First-principles data

When the gas-phase reaction GeMe3(NH2) → GeMe2(NH2) + Me is calculated with ωB97M-V//PBE0-D3(BJ), the bond dissociation enthalpy (BDE) at 298 K is 325.7 kJ mol⁻¹, the free energy change ΔG for the reaction at 298 K, 1 bar is 279 kJ mol⁻¹, the free energy change ΔG for the reaction at 500 K, 1 bar is 246 kJ mol⁻¹ and the free energy change ΔG for the reaction at 700 K, 1 bar is 214 kJ mol⁻¹.
We ran PBEsol (partly with r2SCAN force constants) + T-matrix and Boltzmann transport on interstitial Al in MgO (Fm-3m) (charge +3, no free-carrier scattering, 1e20 defects/cm³) (remark: the same calculation in r2SCAN missed its lab check on dopants that give free carriers; the defect's scattering is probably a little low) and found that its avg. phonon-defect relaxation rate 1/τ_def (f = 2 THz) is 110 ns⁻¹, its avg. phonon-defect relaxation rate 1/τ_def (f = 3 THz) is 440 ns⁻¹, its avg. phonon-defect relaxation rate 1/τ_def (f = 4 THz) is 650 ns⁻¹, its avg. phonon-defect relaxation rate 1/τ_def (f = 6 THz) is 250 ns⁻¹, its avg. phonon-defect relaxation rate 1/τ_def (f = 8 THz) is 270 ns⁻¹ and its avg. phonon-defect relaxation rate 1/τ_def (f = 12 THz) is 350 ns⁻¹.
We ran r2SCAN meta-GGA on a Zn atom (bonded to 4 O; 3.63 Å from the defect) at interstitial H (charge -1; as a hydroxyl; nearest metals Zn at 2.5 Å, Zn at 2.5 Å, Zn at 2.5 Å, Zn at 2.6 Å and Zn at 3.1 Å) in amorphous indium gallium zinc oxide with an atomic ratio of In:Ga:Zn = 1:1:4 (remark: not checked against measurements; a learned potential made the glass; metals trap two of the electrons, and in HSE06 such forms are almost never as stable as charge +1; without the cell's charged background, about 0.2 eV higher per unit of positive charge; with the core hole its sign may differ) and found that its initial-state ΔBE(Zn 1s) vs. the Zn mean in the defect-free film is -0.07 eV and its Zn 1s binding energy shift without final-state effects, relative to the same atom in the absence of the defect is 0.12 eV.
We ran rev-vdW-DF2 on the transfer of one CH3NC(CH3)NCH2 ligand from adsorbed Rh(CH3NC(CH3)NCH2)(CO)2 onto the Al/Rh-terminated RhAl(110) surface to leave adsorbed Rh(CO)2 (remark: this method missed its lab check) and found that its Ea from the adsorbed reactant is 0.23 eV.
We ran r2SCAN+rVV10 on the etch step *Hf + *OH + HF(g) → *Hf-F + H2O(g) (HF turning OH into H2O; once the site has reacted with 1 HF) on bare monoclinic HfO2(-111) (1.31 nm² cell) (remark: not checked against measurements) and found that its E_ads of the reactant prior to reaction (more negative = stronger binding) is -0.80 eV, its reaction energy from the separated reactants to the separated products is -0.35 eV, its reaction energy with products still adsorbed, relative to the separated reactants is -1.20 eV and its product desorption energy is 0.85 eV.
We ran ωB97M-V//ωB97X-D3(BJ) on non-resonant production of the fragment ion pair Si⁺ + CF3⁻ by electron impact on gaseous Si(CF3) (remark: not checked against measurements) and found that its Eth (thermochemical, 0 K) is 8.99 eV.
When an oxygen divacancy in HfZrO4 (Pc) (polar orthorhombic phase, Hf and Zr in alternate (001) planes, charge +1, spin 1/2, on the O site with 1 Hf and 2 Zr at a mean 2.11 Å and the O site with 2 Hf and 2 Zr at a mean 2.19 Å, about C1 symmetry, nucleus: O with 2 Zr at 2.14 to 2.15 Å and 2 Hf at 2.15 to 2.29 Å, 2.14 Å from the atom with the most spin) is calculated with r2SCAN on HSE06 geometries, the ¹⁷O quadrupolar coupling constant CQ is -1.23 MHz and the site spin magnetisation (Voronoi-cell integration) is 0.014 electrons.
We ran RPBE//rev-vdW-DF2 on (CH3)3CNH2_ads on molybdenum (110) (remark: the same calculation in rev-vdW-DF2 missed its lab check) and found that its binding energy to the surface (negative if bound) is -0.36 eV and its E_form (ref. CH4(g), NH3(g), H2(g)) is 2.97 eV.
We ran RPBE//rev-vdW-DF2 on the reaction Ni(CH2CHCH2)2(g) + 2/3 Si3H8(g) → NiSi2(s) + 3 C2H2(g) + 14/3 H2(g) (remark: this method missed its lab check, putting depositions too far uphill) and found that its reaction energy without zero-point or thermal corrections is 4.76 eV, its Gibbs free energy of reaction at 200 °C and 1 bar partial pressure of each gas is 0.45 eV, its Gibbs free energy of reaction at 300 °C and 1 bar partial pressure of each gas is -0.30 eV and its Gibbs free energy of reaction at 400 °C and 1 bar partial pressure of each gas is -1.07 eV.
When the reaction Ru(tmm)(CO)3 → Ru(tmm)(CO)2* + CO* (Ru(tmm)(CO)3 = tricarbonyl(trimethylenemethane)ruthenium) at a full inhibitor layer of N,N-dimethylaniline (bound by PhNMe2 → C8H10N* + ½ H2; 2.2 per nm²), less one molecule per cell, on clean TiN(100) surface (10 Pa gas pressure, 1.78 nm² cell) is calculated with transition-state theory on optB88-vdW//r2SCAN+rVV10 (remark: not checked against measurements; its electronic state is in doubt; the product can fall back, so it assumes a further step that takes 1 s; with estimated vibrations), the log10 of the net turnover frequency in s⁻¹ at 150 °C, neglecting competing reactions is -2.7, the log10 of the net turnover frequency in s⁻¹ at 250 °C, neglecting competing reactions is -4.8 and the log10 of the net turnover frequency in s⁻¹ at 350 °C, neglecting competing reactions is -6.2.
We ran r2SCAN+rVV10 on bis(cyclopentadienyl)ruthenium adsorbed on a full inhibitor layer of butylphosphonic acid (bound by BuPO3H2 → PC4H10O3* + ½ H2; 5.7 per nm²), less one molecule per cell, on bare Ru(0001) (1.57 nm² cell) (remark: the reference layer relaxed to a lower form) and found that its minimum C(molecule)–H(inhibitor) distance is 2.62 angstrom, its Δz of the precursor's Ru from the undisturbed layer's top heavy atom, positive above it is 2.0 angstrom and its total Bader charge of the adsorbed molecule is 0.02 e.
We ran r2SCAN on HSE06 geometries on a Mn interstitial in diamond cubic Si (charge +2, spin 5/2, about Td symmetry, nucleus: Si with 4 Si at 2.35 to 2.43 Å and 1 Mn at 2.48 Å, 2.48 Å from the atom with the most spin, mean of 4 alike) and found that its site spin magnetisation (Voronoi-cell integration) is 0.073 electrons.
When the Mo(SiH3)F4 + F⁺ dissociation channel of the isolated, rearranged Mo(SiH3)F5⁺ ion is calculated with ωB97M-V//ωB97X-D3(BJ) (remark: not checked against measurements), the ΔE of dissociation at 0 K is 14.23 eV.
We ran r2SCAN with a full core hole on an O atom (neighbours Ga at 1.80 Å (which has 4 O), Zn at 1.94 Å (4 O), In at 2.12 Å (5 O)) in a-InGaZnO4 obtained at a quenching rate of 270 K ps⁻¹ (undefected host, quenched structure no. 2, broadening width 1 eV, energies corrected to reproduce the experimental peak in ZnO) (remark: not checked against measurements; a learned potential made the glass) and found that its O K-edge absorption intensity at the top of peak 1 of 4 (as a cross section) is 0.97 Mb, its maximum cross-section σ_max of O K-edge absorption peak 2 of 4 is 0.73 Mb, its peak absorption cross section σ_peak at the oxygen K edge (3rd peak out of 4) is 0.58 Mb and its maximum cross-section of the 4th of 4 peaks in the O K-edge absorption spectrum is 0.41 Mb.
We ran r2SCAN-D4/SMD//B3LYP-D4 on the aqueous-phase reaction of the HF2⁻ anion with the cyclic silicon nitride cluster SiF2NH(SiH2NH)2 that breaks the Si–N bond of SiF2-NH (extra explicit waters: 3, etchant: 1 M, mechanism: associative) (remark: this method missed its lab check; the change with temperature is unreliable; ωB97M-V's Si-N barriers are far below those from measured etch rates) and found that its per-bond log10 TST rate (rate in s⁻¹) for 1 M etchant at T = 80 °C is 3.1.
When an As-for-N substitution neighboring an O-for-N substitution in wurtzite GaN (charge +1, atom: Ga with 2 N at 1.91 Å, 1 O at 2.02 Å and 1 As at 2.25 Å, 2.0 Å from the defect) is calculated with HSE06 ΔSCF on r2SCAN geometries (remark: such values missed their lab check, which had only other elements), the Ga 2p XPS chemical shift relative to the defect-free host is 0.78 eV.